a-Si$_{3}$N$_{4}$ with 4.3 NH$_{2}$/nm² and 4.3 NH/nm², reaction Mo(CO)6 → MoC6O6(NH2)* (in which the surface's Si-N bond parts, with what it took from the surface in brackets) at a full inhibitor layer of butanal (bound by butanal → C4H8O*; 0.9 per nm²), 1.16 nm² supercell, gas pressure 10 Pa
functional: transition-state theory on rev-vdW-DF2//r²SCAN+rVV10
remark: not checked against measurements; from a constrained structure, not a true saddle; its edge-sharing tetrahedra may be unusually reactive; one patch of a glass that a learned potential made; the product can fall back, so it assumes a further step that takes 1 s; the slab has a lower form; with estimated vibrations
lg(r$_{net}$ / s⁻¹) per site, competing pathways excluded, T = 150 °C: -11.8
lg(r$_{net}$ / s⁻¹) per site, competing pathways excluded, T = 250 °C: -10.2
lg(r$_{net}$ / s⁻¹) per site, competing pathways excluded, T = 350 °C: -10.6

OH-terminated amorphous SiO$_{2}$ (4.1 OH nm⁻²), reaction O-H* + TaCl5 → O-TaCl4* + HCl at a full inhibitor layer of (dimethylamino)trimethylsilane (bound by SiMe3(NMe2) + H* → SiC3H9* + C2H7N; 2.8 per nm²), less one molecule per cell,, 1.45 nm² supercell, gas pressure 10 Pa
functional: transition-state theory on optB88-vdW//r²SCAN+rVV10
remark: not checked against measurements; one patch of a glass that a learned potential made; the slab has a lower form; with estimated vibrations
lg(r$_{net}$ / s⁻¹) per site, competing pathways excluded, T = 250 °C: 0.7
lg(r$_{net}$ / s⁻¹) per site, competing pathways excluded, T = 400 °C: 0.4
lg(r$_{net}$ / s⁻¹) per site, competing pathways excluded, T = 550 °C: 0.2

bare Ru(0001) slab, reaction HfCl4 → HfCl3* + Cl* at a full inhibitor layer of iodoethane (bound by EtI → C2H4* + I* + ½ H2; 2.5 per nm²), 1.57 nm² supercell, gas pressure 10 Pa
functional: transition-state theory on optB88-vdW//r²SCAN+rVV10
remark: not checked against measurements; an unconfirmed saddle; the inhibitors move aside, over an unknown barrier; the product can fall back, so it assumes a further step that takes 1 s; with estimated vibrations
lg(r$_{net}$ / s⁻¹) per site, competing pathways excluded, T = 150 °C: -8.1
lg(r$_{net}$ / s⁻¹) per site, competing pathways excluded, T = 250 °C: -9.1
lg(r$_{net}$ / s⁻¹) per site, competing pathways excluded, T = 350 °C: -9.7

OH-terminated amorphous Al$_{2}$O$_{3}$ (7.2 OH nm⁻²), reaction Mo(cht)(CO)3 → Mo(cht)(CO)2* + CO (Mo(cht)(CO)3 = tricarbonyl(cycloheptatriene)molybdenum) at a full inhibitor layer of aniline (bound by aniline + OH* → C6H6N* + H2O; 4.5 per nm²), 1.11 nm² supercell, gas pressure 10 Pa
functional: transition-state theory on HSE06-D3(BJ)//r²SCAN+rVV10
remark: not checked against measurements; a structure isn't fully relaxed; from a constrained structure, not a true saddle; one patch of a glass that a learned potential made; other bonds change too; the final products' energy is unknown; the slab has a lower form; with estimated vibrations
lg(r$_{net}$ / s⁻¹) per site, competing pathways excluded, T = 150 °C: -97.2
lg(r$_{net}$ / s⁻¹) per site, competing pathways excluded, T = 250 °C: -79.0
lg(r$_{net}$ / s⁻¹) per site, competing pathways excluded, T = 350 °C: -66.7

OH-terminated amorphous HfO$_{2}$ (6.7 OH nm⁻²), reaction Hf(NMe2)4 → HfC8H24N4(H)* (in which the surface's O-H bond parts, with what it took from the surface in brackets; Hf(NMe2)4 = tetrakis(dimethylamido)hafnium) at a full inhibitor layer of 3-hexyne (bound by hexyne + H* → C6H11*; 2.5 per nm²), less one molecule per cell,, 1.19 nm² supercell, gas pressure 10 Pa
functional: transition-state theory on HSE06-D3(BJ)//r²SCAN+rVV10
remark: not checked against measurements; an unconfirmed saddle; one patch of a glass that a learned potential made; the product can fall back, so it assumes a further step that takes 1 s; with estimated vibrations
lg(r$_{net}$ / s⁻¹) per site, competing pathways excluded, T = 150 °C: -2.7
lg(r$_{net}$ / s⁻¹) per site, competing pathways excluded, T = 250 °C: -6.1
lg(r$_{net}$ / s⁻¹) per site, competing pathways excluded, T = 350 °C: -8.5